ring-C6 adsorbed on Ir(111) (ring-C6: a ring of bare carbon atoms) was studied in rev-vdW-DF2, where its shortest bond from adsorbate C to surface Ir equals 2.04 Å and its longest C-C bond length within the adsorbate equals 1.47 Å.

The point defect Nb_{Mg} in rock-salt MgO (neutral defect with 3 unpaired electrons, concentration 1 × 10²⁰ cm⁻³) was studied in HSE06 (partly with r2SCAN force constants) + T-matrix and Boltzmann transport (remark: the same calculation in r2SCAN missed its lab check; leaves out scattering by the defect's spin or reorientation), where its mean phonon-defect scattering rate from the mass change alone (2 THz) equals 1.0 ns⁻¹, its mean phonon-defect scattering rate from the mass change alone (3 THz) equals 9.8 ns⁻¹, its mean phonon-defect scattering rate from the mass change alone (4 THz) equals 100 ns⁻¹, its mean phonon-defect scattering rate from the mass change alone (6 THz) equals 100 ns⁻¹, its mean phonon-defect scattering rate from the mass change alone (8 THz) equals 31 ns⁻¹ and its mean phonon-defect scattering rate from the mass change alone (12 THz) equals 20 ns⁻¹.

Within one-shot HSE06 on r2SCAN+rVV10 orbitals and geometries, a free-standing (110) slab of monoclinic (P21/c) Hf0.5Zr0.5O2 with 8 cation layers (Hf and Zr alternating plane by plane, 1 surface O swapped one-for-one for NH on each side of a cell of area 38 Å²) (remark: this method missed its lab check; sensitive to the arrangement of H; the k-mesh can miss a band edge) is found to have an ionisation energy (from the bulk band edge, face with the higher vacuum level) of 6.62 eV and an ionisation energy (from the bulk band edge, face with the lower vacuum level) of 6.57 eV.

the reaction NH* + O* → OH* + N* on Al/Ir-terminated IrAl(110) was studied in harmonic transition-state theory on rev-vdW-DF2 (remark: this method missed its lab check on barriers), where its log10 of the forward rate constant in s⁻¹ (200 °C, per site at unit coverages) equals -2.7, its log10 of the forward rate constant in s⁻¹ (300 °C, per site at unit coverages) equals 0.0, its log10 of the forward rate constant in s⁻¹ (400 °C, per site at unit coverages) equals 2.0 and its log10 of the backward rate constant in s⁻¹ (300 °C, per site at unit coverages) equals 6.4.